Computed values

crystal; symmetry; case; theory; remark; result
S on an Al site at the Σ3 (112)[1-10] symmetric tilt grain boundary of L1_2-ordered Al3Sc; -; one solute atom per 1.64 nm²; PBEsol; not checked against measurements; minimum segregation energy over all sites, relative to a substitutional site in bulk Al3Sc (negative if bound) -1.39 eV
aqueous-phase reaction between HF and SiHF2(GeH3) forming SiF3(GeH3) and H2; -; undissociated molecules at 1 mol/L in pure water, no explicit solvent; DLPNO-CCSD(T)/CBS//B3LYP-D4 plus ωB97M-V/SMD solvation; "checked against only a few measurements; the continuum hydrates HF too weakly"; Gibbs free energy change for the reaction at 25 °C -121.1 kJ/mol
reaction Rh(acac)3(g) + 9 O2(g) → Rh(s) + 9 CO2(g) + 6 CO(g) + 21/2 H2(g); -; acac: acetylacetonate; ωB97M(2) with measured sublimation enthalpies; the same calculation in ωB97M-V missed its lab check; ΔH_rxn(298 K) -31.40 eV
a-HfO2/ML-MoS2; -; "O atom (bonded to 2 Hf at 1.94 to 1.99 Å with an angle of 110°; 0.0 Å from the defect's centre; 1.2 Å into the amorphous HfO2 from the interface) at an O dangling bond (backed by two Hf) (charge -1; 1.2 Å into the amorphous HfO2 from the interface) in a stack"; HSE06 ΔSCF on HSE06+D3(BJ) geometries; "atoms' shifts narrowly missed their lab check; one small model of the interface"; change in the same atom's O 1s binding energy on introducing the defect -2.54 eV
orthorhombic titanium disilicide; Cmcm, no. 63; cobalt atom occupying a titanium lattice site; PBEsol; not checked against measurements; "defect formation energy relative to the lowest-energy Co site at the Ti-rich limit where a native defect becomes spontaneous 2.94 eV; defect formation energy relative to the lowest-energy Co site at the Si-rich limit where a native defect becomes spontaneous 0.00 eV; relative formation energy of Co (most stable site = 0) at chemical potentials midway between the two limits 1.05 eV"
neutral Li atom interacting with a neutral W atom in vacuum; -; lowest electronic state found, classical scattering by the repulsive part of the potential, by centre-of-mass energy; scalar-relativistic MP2; "not checked against measurements; less sure, as one determinant describes the pair poorly"; "momentum-transfer cross section at 100 eV 2.09 Å²; momentum-transfer cross section at 300 eV 1.13 Å²; momentum-transfer cross section at 1000 eV 0.514 Å²; momentum-transfer cross section at 3000 eV 0.218 Å²"
a-SiO2 with a surface OH coverage of 4.1 per nm²; -; "reaction WF6 → WF5* + F* at a full inhibitor layer of (dimethylamino)trimethylsilane (bound by SiMe3(NMe2) + H* → SiC3H9* + C2H7N; 2.8 per nm²), less one molecule per cell,, 1.45 nm² cell"; HSE06-D3(BJ)//r2SCAN+rVV10; "not checked against measurements; an unconfirmed saddle; one patch of a glass that a learned potential made; the slab has a lower form"; "transition-state energy referenced to the reactants at infinite separation 0.33 eV; barrier height measured from the adsorbed state 0.80 eV; shift of the transition-state energy by the inhibitor, inhibited less uninhibited surface, each at its best site -0.11 eV"
aqueous cleavage of the Si-C bond of SiF-CH2 at a corner of the cage Si4(CH2)6, whose other corners bear H (a cluster model of SiC) by HF; -; 3 further explicit waters, etchant at 1 mol/L, associative path; ωB97M-V/SMD//B3LYP-D4; "this method missed its lab check; the change with temperature is unreliable"; "ΔG‡ at 80 °C (maximum rise in G from the reactants or any prior minimum) 184.8 kJ/mol; log10 of the Eyring rate constant per bond (s⁻¹) at 80 °C and 1 M etchant -14.5"
wurtzite Al0.75Sc0.25N with O on 6.25% of the anion sites and compensating vacancies on 2.08% of the cation sites; -; stress-free, one quasi-random Al35Sc12N45O3 cell, uniform polarization reversal through the layered hexagonal structure; PBEsol; "the same calculation in r2SCAN+rVV10 missed its lab check; real films switch at far lower fields"; "Ec,int from the path's maximum slope, forward direction 15.2 MV/cm; ideal coercive field from the steepest point of the switching energy profile, backward 13.5 MV/cm"
gas-phase dissociation Cu(acac)(SMe2) → Cu(acac) + Me2S; -; acac: acetylacetonato; r2SCAN-D4//ωB97X-D3(BJ); not checked against measurements; D_0 1.57 eV
amorphous Ga2O3; -; "Ga atom (with a share of the trapped electrons; neighbours O at 1.90, 1.93, 2.08 and 2.19 Å; nearest metal Ga at 2.42 Å; 1.79 Å from the defect) at an O vacancy (charge 0; the missing O was bonded to 3 Ga; nearest metals Ga at 1.3 Å, Ga at 1.8 Å, Ga at 1.9 Å, Ga at 3.2 Å and Ga at 3.4 Å)"; r²SCAN; "a learned potential made the glass; includes a lasting rearrangement of the glass"; number of s electrons gained within the atom's sphere on introducing the defect 0.09
the gas-phase ion-pair formation e⁻ + AlMe2(NH3) → AlMe(NH3)⁺ + CH3⁻ + e⁻; -; -; r2SCAN-D4//ωB97X-D3(BJ); not checked against measurements; minimum energy thermochemically required for the reaction at 0 K 8.56 eV
clean Co(0001); -; "reaction MoO2Cl2 → MoOCl2* + O* at a full inhibitor layer of butanethiol (bound by BuSH → C4H9S* + ½ H2; 6.1 per nm²), 1.47 nm² cell, gas at 10 Pa"; transition-state theory on optB88-vdW//r2SCAN+rVV10; "not checked against measurements; from a constrained structure, not a true saddle; the inhibitors move aside, over an unknown barrier; the product can fall back, so it assumes a further step that takes 1 s; the top may be a constrained point on the way into the layer; with estimated vibrations"; "log10(net TOF / s⁻¹) at 250 °C, without competing reactions -24.0; log10(net TOF / s⁻¹) at 400 °C, without competing reactions -21.7; log10(net TOF / s⁻¹) at 550 °C, without competing reactions -20.1"
O diffusion into the Pt(111) surface; -; 2.1 O atoms/nm², from its most stable site on the surface to that up to 2.15 Å deep; r2SCAN+rVV10 on rescaled rev-vdW-DF2 geometries; -; ZPE-uncorrected overall barrier 3.55 eV
amorphous 2:1:1 indium-gallium-zinc oxide; -; "Zn atom (bonded to 5 O; 2.59 Å from the defect) at interstitial H (charge -1; as a hydroxyl; nearest metals Ga at 2.4 Å, Zn at 2.6 Å, Ga at 2.6 Å, Ga at 2.6 Å and In at 2.9 Å)"; r²SCAN; "not checked against measurements; a learned potential made the glass; the structure isn't a minimum in HSE06; metals trap two of the electrons, and in HSE06 such forms are almost never as stable as charge +1; includes a lasting rearrangement of the glass; without the cell's charged background, about 0.2 eV higher per unit of positive charge; with the core hole its sign may differ"; "Zn 1s binding energy shift in the initial-state approximation, relative to the Zn mean in the pristine film 0.57 eV; initial-state ΔBE(Zn 1s) vs. the same atom without the defect 0.29 eV"
a-HfO2 with a surface OH coverage of 6.7 per nm²; -; "reaction O-H* + HfCl4 → O-HfCl3* + HCl at a full inhibitor layer of acetylacetone (enol) (bound by Hacac + OH* → C5H7O2* + H2O; 3.3 per nm²), 1.19 nm² cell"; ωB97M-V//r2SCAN+rVV10; "not checked against measurements; one patch of a glass that a learned potential made"; "reaction energy from the separated reactants to the adsorbed products -0.84 eV; energy of the separated products relative to the separated reactants -0.41 eV"